{"compound": "IrAl/Zn₀.₆₇Mg₀.₃₃O/IrAl stack in short circuit ((0001)-oriented wurtzite film, Al-terminated (001) electrodes)", "system": "8 cation planes thick, ordered alloy with zigzag chains of the rarer cation, CsCl-type IrAl strained to fit the film, single domain, planes counted from the interface that the polarization points away from", "method": "r²SCAN+rVV10", "remark": "not checked against measurements; the electrode is strained by up to 6.2%; an interface reacted", "out-of-plane polar cation-anion offset in cation plane 1 [Å]": 0.67, "out-of-plane polar cation-anion offset in cation plane 2 [Å]": 0.66, "out-of-plane polar cation-anion offset in cation plane 3 [Å]": 0.64, "out-of-plane polar cation-anion offset in cation plane 4 [Å]": 0.63, "out-of-plane polar cation-anion offset in cation plane 5 [Å]": 0.61, "out-of-plane polar cation-anion offset in cation plane 6 [Å]": 0.61}
{"compound": "a shorted capacitor of wurtzite Zn0.67Mg0.33O (0001) between Al-ended NiAl(001) electrodes", "system": "8 cation planes thick, ordered alloy with zigzag chains of the rarer cation, CsCl-type NiAl strained to fit the film, single domain, planes counted from the interface that the polarization points away from", "method": "r²SCAN+rVV10", "remark": "not checked against measurements; an interface reacted", "out-of-plane polar cation-anion offset in cation plane 1 [Å]": 0.62, "out-of-plane polar cation-anion offset in cation plane 2 [Å]": 0.64, "out-of-plane polar cation-anion offset in cation plane 3 [Å]": 0.63, "out-of-plane polar cation-anion offset in cation plane 4 [Å]": 0.62, "out-of-plane polar cation-anion offset in cation plane 5 [Å]": 0.61, "out-of-plane polar cation-anion offset in cation plane 6 [Å]": 0.61}
{"compound": "wurtzite ZnO(0001) capacitor with Zr(0001) electrodes under short-circuit boundary conditions", "system": "8 cation planes thick, hcp Zr strained to fit the film, single domain, planes counted from the interface that the polarization points away from", "method": "r²SCAN+rVV10", "remark": "not checked against measurements; an interface reacted", "out-of-plane polar cation-anion offset in cation plane 1 [Å]": 3.09, "out-of-plane polar cation-anion offset in cation plane 2 [Å]": 0.61, "out-of-plane polar cation-anion offset in cation plane 3 [Å]": 0.63, "out-of-plane polar cation-anion offset in cation plane 4 [Å]": 0.62, "out-of-plane polar cation-anion offset in cation plane 5 [Å]": 0.62, "out-of-plane polar cation-anion offset in cation plane 6 [Å]": 0.62}
{"compound": "a shorted capacitor of polar (Pca21) Hf0.5Zr0.5O2 (001) between Ti-ended TiN(111) electrodes", "system": "8 cation planes thick, ordered alloy, rock-salt TiN strained to fit the film, abrupt single-domain model, polarization counted from cubic fluorite, with Ta in place of all the outermost cations and 1/2 O added for each outermost cation at its top interface, polarized away from the top interface, planes counted from the interface that the polarization points away from", "method": "r²SCAN+rVV10", "remark": "not checked against measurements; the film became distorted at an interface", "out-of-plane polar cation-anion offset in cation plane 1 [Å]": 0.11, "out-of-plane polar cation-anion offset in cation plane 2 [Å]": 0.21, "out-of-plane polar cation-anion offset in cation plane 3 [Å]": 0.24, "out-of-plane polar cation-anion offset in cation plane 4 [Å]": 0.25, "out-of-plane polar cation-anion offset in cation plane 5 [Å]": 0.24, "out-of-plane polar cation-anion offset in cation plane 6 [Å]": 0.24}
{"compound": "a shorted capacitor of polar (Pca21) Hf0.5Zr0.5O2 (001) between Ta-ended TaN(111) electrodes", "system": "8 cation planes thick, ordered alloy, rock-salt TaN strained to fit the film, abrupt single-domain model, polarization counted from cubic fluorite, with 1/2 O added and 1/2 H added for each outermost cation at its top interface, polarized away from the top interface, planes counted from the interface that the polarization points away from", "method": "r²SCAN+rVV10", "remark": "not checked against measurements; an electrode reconstructed", "out-of-plane polar cation-anion offset in cation plane 1 [Å]": 0.39, "out-of-plane polar cation-anion offset in cation plane 2 [Å]": 0.34, "out-of-plane polar cation-anion offset in cation plane 3 [Å]": 0.35, "out-of-plane polar cation-anion offset in cation plane 4 [Å]": 0.35, "out-of-plane polar cation-anion offset in cation plane 5 [Å]": 0.35, "out-of-plane polar cation-anion offset in cation plane 6 [Å]": 0.36}
{"compound": "shorted FeCAP made of (111)-oriented Pca21 ZrO₂ and Ru(0001) electrodes", "system": "6 cation planes thick, hcp Ru strained to fit the film, abrupt single-domain model, polarization counted from cubic fluorite, with 1/2 N added for each outermost cation at its top interface, polarized toward the top interface, planes counted from the interface that the polarization points away from", "method": "r²SCAN+rVV10", "remark": "not checked against measurements", "out-of-plane polar cation-anion offset in cation plane 1 [Å]": 0.18, "out-of-plane polar cation-anion offset in cation plane 2 [Å]": 0.20, "out-of-plane polar cation-anion offset in cation plane 3 [Å]": 0.20, "out-of-plane polar cation-anion offset in cation plane 4 [Å]": 0.19, "out-of-plane polar cation-anion offset in cation plane 5 [Å]": 0.20, "out-of-plane polar cation-anion offset in cation plane 6 [Å]": 0.24}
{"compound": "ZrN/Ga₀.₆₇Sc₀.₃₃N/ZrN stack in short circuit ((0001)-oriented wurtzite film, Zr-terminated (111) electrodes)", "system": "8 cation planes thick, ordered alloy with zigzag chains of the rarer cation, rock-salt ZrN strained to fit the film, single domain, planes counted from the interface that the polarization points away from", "method": "r²SCAN+rVV10", "remark": "not checked against measurements; an interface reacted", "out-of-plane polar cation-anion offset in cation plane 1 [Å]": 0.77, "out-of-plane polar cation-anion offset in cation plane 2 [Å]": 0.63, "out-of-plane polar cation-anion offset in cation plane 3 [Å]": 0.61, "out-of-plane polar cation-anion offset in cation plane 4 [Å]": 0.61, "out-of-plane polar cation-anion offset in cation plane 5 [Å]": 0.63, "out-of-plane polar cation-anion offset in cation plane 6 [Å]": 0.64}
{"compound": "Mo(110)/w-Al₀.₆₇Sc₀.₃₃N(0001)/Mo(110) capacitor in short circuit", "system": "8 cation planes thick, ordered alloy with zigzag chains of the rarer cation, bcc Mo strained to fit the film, abrupt single-domain model, with Hf in place of all the outermost cations at its top interface, polarized toward the top interface, planes counted from the interface that the polarization points away from", "method": "r²SCAN+rVV10", "remark": "not checked against measurements", "out-of-plane polar cation-anion offset in cation plane 1 [Å]": 0.53, "out-of-plane polar cation-anion offset in cation plane 2 [Å]": 0.50, "out-of-plane polar cation-anion offset in cation plane 3 [Å]": 0.50, "out-of-plane polar cation-anion offset in cation plane 4 [Å]": 0.51, "out-of-plane polar cation-anion offset in cation plane 5 [Å]": 0.51, "out-of-plane polar cation-anion offset in cation plane 6 [Å]": 0.49}
{"compound": "wurtzite-structured Ga₀.₆₇Sc₀.₃₃N(0001) thin film with boron-terminated ZrB₂(0001) top and bottom electrodes shorted together", "system": "8 cation planes thick, ordered alloy with zigzag chains of the rarer cation, AlB2-type ZrB2 strained to fit the film, abrupt single-domain model, planes counted from the interface that the polarization points away from", "method": "r²SCAN+rVV10", "remark": "not checked against measurements", "out-of-plane polar cation-anion offset in cation plane 1 [Å]": 0.53, "out-of-plane polar cation-anion offset in cation plane 2 [Å]": 0.62, "out-of-plane polar cation-anion offset in cation plane 3 [Å]": 0.61, "out-of-plane polar cation-anion offset in cation plane 4 [Å]": 0.60, "out-of-plane polar cation-anion offset in cation plane 5 [Å]": 0.60, "out-of-plane polar cation-anion offset in cation plane 6 [Å]": 0.60}